When tetragonal CaRu4B4 (P4_2/n, #86) is calculated with r²SCAN, the formation energy is -0.41 eV/atom. We ran r²SCAN on orthorhombic Mn3Rh5 (Amm2, #38) and found that its formation energy is -0.28 eV/atom. We ran r²SCAN on tetragonal Sc4MgCo3 (P4/mmm, #123) and found that its formation energy is -0.27 eV/atom. When MgPd2Al3 (P6/mmm) is calculated with r²SCAN, the formation energy is -0.63 eV/atom. We ran r²SCAN on rhombohedral Rb2Ba(CO3)2 (R-3m, #166) and found that its formation energy is -2.12 eV/atom. When monoclinic Ca2Pd9As3 (C2/c, #15) is calculated with r²SCAN, the formation energy is -0.63 eV/atom. When (NH4)4(UO2)2(C2O4)3(SCN)2·2H2O (P-1) is calculated with r²SCAN+rVV10, the formation energy is -1.10 eV/atom. When monoclinic CaSnGeO5 (C2/c, #15) is calculated with r²SCAN, the formation energy is -2.30 eV/atom. When triclinic Mn2Fe3Sn(PO4)6 (P1, #1) is calculated with r²SCAN+U, the formation energy is -2.24 eV/atom. When triclinic Mn5Si4O14 (P-1, #2) is calculated with r²SCAN+U, the formation energy is -2.56 eV/atom. When orthorhombic La3RuSi2 (Pnma, #62) is calculated with r²SCAN, the formation energy is -0.69 eV/atom. When tetragonal FeCu2Al3 (P4/mmm, #123) is calculated with r²SCAN, the formation energy is -0.25 eV/atom. We ran r²SCAN+rVV10 on triclinic CuRe2(NH3)4O8 (P-1, #2) and found that its formation energy is -0.94 eV/atom. We ran r²SCAN+rVV10 on rhombohedral Rb4HgBr6 (R-3c, #167) and found that its formation energy is -1.62 eV/atom. We ran r²SCAN on tetragonal CrMnCo2 (I4/mmm, #139) and found that its formation energy is 0.04 eV/atom. We ran r²SCAN on orthorhombic La3NiGa2 (Pnma, #62) and found that its formation energy is -0.54 eV/atom. We ran r²SCAN+rVV10 on monoclinic Ba6AuP2 (C2/m, #12) and found that its formation energy is -0.83 eV/atom. We ran r²SCAN+rVV10 on monoclinic BaCa5Te6 (C2/m, #12) and found that its formation energy is -1.93 eV/atom. We ran r²SCAN+U on monoclinic MgMnO(PO4) (Cc, #9) and found that its formation energy is -2.56 eV/atom. When monoclinic C6H4ClN3O4 (P2_1, #4) is calculated with r²SCAN+rVV10, the formation energy is -0.16 eV/atom. We ran r²SCAN+rVV10 on monoclinic RbLiHfSe3 (P2_1/m, #11) and found that its formation energy is -1.55 eV/atom. When orthorhombic LiLaTh2N4 (Cmcm, #63) is calculated with r²SCAN, the formation energy is -1.56 eV/atom. When Pd14AgAu (Amm2) is calculated with r²SCAN, the formation energy is 0.00 eV/atom. We ran r²SCAN on monoclinic Mg2RhZn (Pm, #6) and found that its formation energy is -0.37 eV/atom.